DFT (r2SCAN) run on VFe3Ni4 (I4/mmm, #139) finished: unscreened plasma energy of the conduction electrons = 4.68 eV, unscreened plasma energy (minimum over polarisation directions) = 3.62 eV, lowest-energy plasmon = 12.45 eV, plasmonic figure of merit −ε′/ε″ at 633 nm = 0.17, total solar absorptance of an opaque surface = 36 %, VLT (10 nm film) = 12 %
DFT (r2SCAN) run on YIr3B (Pm-3m, #221) finished: average net Bader charge per Y atom = 1.82 e, average net Bader charge per Ir atom = -0.61 e, average net Bader charge per B atom = 0.02 e
DFT (r2SCAN) run on Zr3Ru2 (P4/mmm, #123) finished: reflectance dip wavelength = 400 nm, reflectance at the local minimum of the reflection spectrum = 48 %
DFT (r2SCAN) run on Ti4C3 (R-3m) finished: E_f = -0.89 eV/atom
DFT (r2SCAN) run on TiPd8Ge2 (C2/m, #12) finished: average net Bader charge per Ti atom = 1.58 e, average net Bader charge per Pd atom = -0.32 e, average net Bader charge per Ge atom = 0.49 e
r2SCAN+rVV10 run on WMoTeSeS2 (P3m1, #156) finished: reflectance at 450 nm = 44 %, reflectance at 550 nm = 40 %, reflectance at 633 nm = 40 %, reflectance at 650 nm = 40 %
DFT (r2SCAN) run on Zr2TiAgN (P4/mmm) finished: (ρλ)_max (worst transport axis) = 24.0 ×10⁻¹⁶ Ω m²
r2SCAN+rVV10 run on Sn6Te5Se (C2/m) finished: density of electronic states at εF = 0.006 per eV per atom
DFT (r2SCAN) run on pyrochlore scandium digermanate finished: bandgap (r2SCAN, SOC not included) = 4.26 eV
GW (G0W0@HSE06) run on dysprosium(III) hydride (DyH3) (P-3c1, #165) (remark: 4f levels left out) finished: calculated band gap Eg = 1.07 eV
r2SCAN+rVV10 run on In3Sb (Pmmm, #47) finished: indium 5s occupation number per atom = 1.4, normalized first moment of the occupied In 5s projected density of states about EF = -4.42 eV, indium 5p occupation number per atom = 1.6, normalized first moment of the occupied In 5p projected density of states about EF = -3.91 eV, antimony 5s occupation number per atom = 1.7, normalized first moment of the occupied Sb 5s projected density of states about EF = -8.76 eV
hybrid DFT (HSE06) run on Mn7Sb(PO4)12 (P1, #1) finished: calculated smallest direct gap = 0.30 eV